First-principles data

With DD-PBE0 + transition-state theory with r²SCAN prefactors, we obtain for vacancy–hydrogen complex with two H in one V_O in low-density amorphous InGaZnO4 (4.75 g/cm³) (site mean) (remark: a learned potential made the glass; not checked against measurements) a log10 of the hop rate (s⁻¹) for the lowest-barrier H jump between metal atoms, charge state 0, 100 °C of 2.5, a log10 of the hop rate (s⁻¹) for the lowest-barrier H jump between metal atoms, charge state 0, 250 °C of 5.6 and a log10 of the hop rate (s⁻¹) for the lowest-barrier H jump between metal atoms, charge state 0, 400 °C of 7.3.